Computed values

When tolbachite (CuCl₂) is calculated with r²SCAN+U+rVV10, the formation energy from the elements is -0.8 eV atom⁻¹. Measurements on CuCl2 (C2/m) find a formation enthalpy of -220.1 kJ/mol (298 K). We ran revPBE+D3 on Cr₂N (chromium nitride) (space group P3̄1m, no. 162) and found that its formation energy from the elements is -0.4 eV atom⁻¹. When it is measured, the formation enthalpy is -30 kcal/mol (298.15 K).